DFT results

- Ni$_3$Sn$_2$Sb$_2$ (C2/m), (001) facet, 5.1 Å thin film: DFT (PBEsol) electronic DOS in a window of about ±0.2 eV centered on the Fermi energy 0.570 states/eV per atom
- rock-salt ThS, (110) facet, 8.0 Å thin film: r2SCAN meta-GGA (remark: doubtful) electronic DOS in a window of about ±0.2 eV centered on the Fermi energy 1.142 states/eV per atom